Computed values

We ran LDA on Mo2CSi (space group P-6m2) and found that its theoretical energy gap is 0.00 eV.

When In4Al4Se7S (space group Pm) is calculated with HSE06, the theoretical energy gap is 1.32 eV.

We ran HSE06 on Co5GeSi4 (space group P4/m) and found that its theoretical energy gap is 0.00 eV.

When the (11-20) BeHgS2 surface (space group R3m) (film thickness 3.7 Å) is calculated with HSE12, the theoretical energy gap is 3.82 eV.

We ran HSE06 on Sr4TaNb3O14 (space group Amm2) and found that its theoretical energy gap is 3.95 eV.

We ran HSE06 on the (010) surface of Mg2Cd2HgS5 (space group Cm) (4.1 Å film) and found that its theoretical energy gap is 3.37 eV.

When the (11-20) surface of Zn2WMoN4 (space group P-6m2) (7.2 Å film) is calculated with rev-vdW-DF2, the theoretical energy gap is 0.00 eV.

We ran HSE06 on Hf3Ti2N5 (space group I4/mmm) and found that its theoretical energy gap is 0.00 eV.